Calculated properties

According to DFT (PBEsol), the point defect Au_Ga in ZnInGaO4 (indium gallium zinc oxide) [R3m, no. 160] (ordered cell, neutral defect) has a distance from Au to O (the 5th nearest O) of 2.38 Å and a stretching force constant between Au and O (the 5th nearest O) of 1.4 eV/Å².